Simulation summary

Task: estimate the r²SCAN+U result for cadmium pyrovanadate in Fd-3m.
Answer: density 5.96 g/cm³ and energy above competing phases 103 meV/atom

Task: estimate the r²SCAN+D4 result for the (0001) surface of SbSI in P-3m1.
Answer: ionization potential 6.20 eV

Q: What does vdW-DF3-opt2 give for bismuth monoselenide in I4/mmm?
A: The formation energy is -0.21 eV/atom.
When BiSe (P-3m1) is measured, the formation enthalpy is -44 kJ/mol, or -0.228 eV/atom (298.15 K, solution calorimetry).

Q: What does r²SCAN+rVV10 give for the (041) surface of TiGeTe4 in Cmc2_1?
A: The surface energy is 0.27 J/m2.

Task: estimate the r²SCAN+rVV10 result for Li5Ga2C12 in P-3m1.
Answer: volume 10.3 Å³/atom

Q: What does r²SCAN give for the (211) surface of NiCaGe3 in Pm-3n (non-spin-polarized)?
A: The surface energy is 0.72 J/m2.

Task: estimate the r²SCAN result for TaCa3Si2B3O14 in P321.
Answer: magnetic moment 0.00 μB/atom

Q: What does r²SCAN give for Ge5Sb2Te5 in P3m1?
A: The volume is 28.9 Å³/atom.